Computed values

r2SCAN run on Mg6CoFe16CrO31N [P1] finished: rigidity modulus = 73 GPa, Young's modulus = 192 GPa
r2SCAN run on Cu2MoO4F2 [Pbcn, no. 60] finished: ρ = 5.51 g/cm3, E_coh per atom = 4.65 eV per atom
r2SCAN run on BeMoO4 [I-4, no. 82] finished: ρ = 2.45 g/cm3, energy above the lowest-energy combination of other phases = 13 meV atom⁻¹, E_coh per atom = 5.82 eV per atom
r2SCAN+rVV10 run on SnGe2O5 [Cmmm, no. 65] finished: calculated direct band gap = 1.83 eV
HSE06 run on stannite-type CuZn2InS4 finished: calculated direct band gap = 2.05 eV
r2SCAN run on CaCoSi [P4/nmm, no. 129] finished: largest local moment = 0.88 μB, Js = 0.00 T, abs(P(EF)) = 0.00 %, ferromagnetic stabilization energy relative to the lowest competing magnetic order = -24 meV per magnetic atom
HSE06 fit to orders, Monte Carlo run on ZrVO3 [R3c, no. 161], transition: Néel finished: T_N (HSE06, fit to magnetic configurations) = 116 K
r2SCAN run on Ge3Si [R-3] finished: ρ = 5.02 g/cm3, energy above the lowest-energy combination of other phases = 180 meV atom⁻¹, E_coh per atom = 3.90 eV per atom, Fermi-level density of states = 0.09 per eV per atom
r2SCAN+U run on FeInMoO6 [P21, no. 4] finished: calculated direct band gap = 1.92 eV
r2SCAN run on LiZr8CoPd8Pb8 [P-42m, no. 111] finished: rigidity modulus = 48 GPa, Young's modulus = 128 GPa
r2SCAN run on NaBa2IrO6 [Fm-3m, no. 225] finished: formation energy per atom = -2.00 eV per atom
r2SCAN+U run on Cu2MoO5 [C2/m] finished: mean atomic volume = 13.3 Å3/atom
r2SCAN run on NdTb2O5 [R-3m, no. 166] finished: mean atomic volume = 14.3 Å3/atom
r2SCAN run on K3MgHf2Ti2Te10 [P-1], (010) surface finished: surface energy γ = 0.25 J/m²
r2SCAN run on Zn2Al2O5 [P21, no. 4] finished: mean atomic volume = 10.1 Å3/atom
r2SCAN run on Na2Ca4Ni3ScO12 [C2, no. 5] finished: largest local moment = 1.91 μB, Js = 0.00 T, ferromagnetic stabilization energy relative to the lowest competing magnetic order = -2 meV per magnetic atom
r2SCAN run on Ta2Mn3Co(12-32) surface [R-3m, no. 166] finished: work function φ = 4.00 eV
r2SCAN run on K2MgPb [Cmcm, no. 63] finished: ρ = 3.23 g/cm3, energy above the lowest-energy combination of other phases = -30 meV atom⁻¹, E_coh per atom = 1.80 eV per atom
r2SCAN run on AcAgOSe [P4/nmm, no. 129] finished: magnetic moment = 0.00 μ_B/atom
r2SCAN run on ZrTi3Mo2Fe12 [P-62m, no. 189] finished: mean atomic volume = 13.5 Å3/atom
HSE06 run on HgAs2O6 [P-31m] finished: calculated direct band gap = 3.52 eV
r2SCAN run on La2ThSi3O11 [Pn-3, no. 201] finished: formation energy per atom = -3.33 eV per atom
r2SCAN+rVV10 run on ScHfMnCo3(10-14) surface [R3m, no. 160] finished: surface energy γ = 2.54 J/m²
r2SCAN run on Sc2Si [I4/mcm, no. 140] finished: largest local moment = 0.44 μB, Js = 0.35 T, abs(P(EF)) = 5 %, ferromagnetic stabilization energy relative to the lowest competing magnetic order = 10.7 meV per magnetic atom
r2SCAN run on BN [P63/mmc, no. 194] finished: bulk modulus B0 = 130 GPa [experiment: bulk modulus 36.7 GPa (h-BN)]
r2SCAN+rVV10 run on IrO(NO3)2 [C2/c, no. 15] finished: calculated electronic band gap = 0.00 eV
r2SCAN run on CaScSbS [P4/nmm, no. 129] finished: mean atomic volume = 24.3 Å3/atom
r2SCAN run on Ga3C [C2, no. 5] finished: ρ = 5.47 g/cm3, energy above the lowest-energy combination of other phases = 33 meV atom⁻¹, E_coh per atom = 4.00 eV per atom, Fermi-level density of states = 0.14 per eV per atom
r2SCAN run on U2TiC2 [C2/m, no. 12] finished: ρ = 13.17 g/cm3, energy above the lowest-energy combination of other phases = 159 meV atom⁻¹, E_coh per atom = 6.55 eV per atom, Fermi-level density of states = 0.82 per eV per atom
r2SCAN run on Pt2O3 [Ama2, no. 40] (remark: the magnetic order is undecided) finished: magnetic moment = 0.22 μ_B/atom
r2SCAN+U run on Sc2GaTiO5 [P63/mmc, no. 194] finished: formation energy per atom = -2.93 eV per atom
r2SCAN run on La3Au5Si2 [Cm] finished: ρ = 10.44 g/cm3, energy above the lowest-energy combination of other phases = 33 meV atom⁻¹, E_coh per atom = 4.67 eV per atom, Fermi-level density of states = 0.48 per eV per atom